DFT results

formula, space group, system, functional, remark, result
AsTe2, C2/m, "chlorine-on-tellurium substitution (3-fold site), 1 in every 24 substituted", r2SCAN, -, "doped-site bond distance d_avg, averaged over the 3 nearest neighbours 2.967 angstrom; volume change per atom 0.922 %"
MnFe6Ga6, Immm, "neutral manganese antisite on the gallium site (6-fold site), 26-atom cell, chemical potentials of the pure elements", r2SCAN, doubtful: it includes the strain energy of another functional's geometry, defect formation enthalpy ΔH_f 0.89 eV
YCu6Ge2, P4/mmm, "neutral interstitial boron, 36-atom cell, chemical potentials of the pure elements", LDA, doubtful: it includes the strain energy of another functional's geometry, defect formation enthalpy ΔH_f 1.10 eV
SrCa2Zn2Si2, R-3m, "(11-20) surface plane, thickness t = 6.3 Å", HSE12s, doubtful: it includes the strain energy of another functional's geometry, E_surf 0.90 J m⁻²
Ti4VGe3, I4/mcm, "(101) surface plane, thickness t = 8.8 Å", HSE12s, -, vacuum work function 3.81 eV
Hg2MgBe2Se3Te2, Cm, -, M06-2X, -, median energy of optical transitions 8.110 eV
ScTiAl6, P4/mmm, -, HSE06, -, density of states within about 0.4 eV of the Fermi energy 0.346 states/eV per atom
Sc4IrCu2Al, R-3m, "(10-10) surface plane, thickness t = 6.6 Å", LDA, -, density of states within about 0.2 eV of the Fermi energy 0.740 states/eV per atom
CaBiS2Br, C2/m, "(110) surface, 7.7 Å film", HSE12s, -, calculated energy band gap 2.94 eV
SrCaNF, R3m, "(11-20) surface plane, thickness t = 10.8 Å", PBEsol, -, electron affinity 1.75 eV
Mg6Si2N, Fm-3m, "cobalt-on-magnesium substitution, 1 in every 48 substituted", HSE06, doubtful: it includes the strain energy of another functional's geometry, substitution energy E_sub 0.91 eV
V4NiGa, Cmmm, "(100) surface plane, thickness t = 5.9 Å", HISS, -, calculated energy band gap 0.00 eV
monoclinic LaNbO4, -, "iridium-on-niobium substitution, 1 in every 4 substituted", HSE06, -, "lattice constant a 7.197 angstrom; cell length b 11.42 angstrom; cell parameter along the c axis 5.126 angstrom; doped-site bond distance d_avg, averaged over the 4 nearest neighbours 1.907 angstrom; volume change per atom -1.716 %"
Y5PtTe4, Fmmm, "Lu substituting for Y (next to 6 Te), 1 in 15", PET-OMat-S (machine-learned potential), -, substitution energy E_sub 0.44 eV
MnSeTe, P3m1, "two-dimensional structure, 1-layer", LDA, doubtful, vacuum work function 4.67 eV
MoCu3RuNi3, Pmm2, -, vdW-DF2, -, E_f 0.18 eV/atom
Ru4FeGa5, P4/mmm, "(110) surface plane, thickness t = 6.3 Å", HSEsol, doubtful: it includes the strain energy of another functional's geometry, E_surf 1.90 J m⁻²
RbLiO, Pnma, "arsenic-on-oxygen substitution, 1 in every 8 substituted", HSE06, -, "doped-site bond distance d_avg, averaged over the 3 nearest neighbours 2.653 angstrom; volume change per atom 14.68 %"
Ta4FeRh, -, "(101) film, about 8 Å thick, with Mn for the outermost Fe", LDA, -, vacuum work function 4.13 eV
Ti3Te2, I4/mmm, "neutral tellurium monovacancy, periodic cell with 45 atoms", r²SCAN+rVV10, -, density of states within about 0.4 eV of the Fermi energy 0.828 states/eV per atom
Sr3MgP, Pm-3m, "selenium-on-phosphorus substitution, 1 in every 8 substituted", r2SCAN, -, density of states within about 0.4 eV of the Fermi energy 0.808 states/eV per atom
Mg4Rh3Ni, R-3m, -, AM05, -, density of states within about 0.4 eV of the Fermi energy 0.658 states/eV per atom
Mg2Y3In, P-3m1, "(10-10) surface plane, thickness t = 9.1 Å", r2SCAN, -, density of states within about 0.2 eV of the Fermi energy 1.107 states/eV per atom
InP, -, "(100) slab, approximately 14 Å thick, with Sb on the outermost P sites", HSE06, -, calculated energy band gap 0.82 eV